DFT results

1. SnSSe, As on the Se site in a sheet, 14.3% As: PBE (remark: doubtful: the moment doesn't fit the electron count, so bands are partly filled on this k-mesh) net magnetic moment of the simulation cell (spin only) 0.606 Bohr magnetons, highest spin magnetic moment among all atomic sites 0.089 Bohr magnetons
2. Sb2S3 (antimony trisulfide) in C2/m, No. 12, Pb on the Sb site (3-fold site), 1 in 12: r²SCAN+D3(BJ) (remark: doubtful) net magnetic moment of the simulation cell (spin only) 0.498 Bohr magnetons, highest spin magnetic moment among all atomic sites 0.042 Bohr magnetons
3. VSSe in P63mc, As substituting for S, 1 in 8: PBE+D3(BJ) (remark: doubtful) net magnetic moment of the simulation cell (spin only) 0.796 Bohr magnetons
4. Li2RbH3 in P-3m1, No. 164, Mg on the Li site, 1 in 8: PBEsol (remark: doubtful) net magnetic moment of the simulation cell (spin only) 0.228 Bohr magnetons, highest spin magnetic moment among all atomic sites 0.074 Bohr magnetons
5. ZnMgO2 in Amm2, No. 38, N on the O site (next to 2 Mg and 3 Zn), under -0.5% of biaxial strain in the (10-10) plane, 1 in 16: WC (remark: doubtful) net magnetic moment of the simulation cell (spin only) 0.279 Bohr magnetons, highest spin magnetic moment among all atomic sites 0.090 Bohr magnetons
6. Al8As7Bi in Pmm2, No. 25, neutral Al antisite on the As site (site 3 of 5), 32-atom cell: HSE06 (remark: doubtful) net magnetic moment of the simulation cell (spin only) 0.000 Bohr magnetons
7. hexagonal cadmium sulfide, Br on the S site, 25% Br: TPSS (remark: doubtful) net magnetic moment of the simulation cell (spin only) 0.204 Bohr magnetons, highest spin magnetic moment among all atomic sites 0.038 Bohr magnetons
8. scheelite-type silver perrhenate, neutral Ag vacancy, 48-atom cell: PBE net magnetic moment of the simulation cell (spin only) 1 Bohr magnetons, highest spin magnetic moment among all atomic sites 0.096 Bohr magnetons